Crystal & Space group & Case & Theory & Volume [Å³/atom] \\
\hline
ordered Sn$_{0.5}$Si$_{0.5}$O$_{2}$ & Cmmm, #65 & +1% biaxial strain in the (010) plane & rigid-ion Morse (force field) & 10.2 \\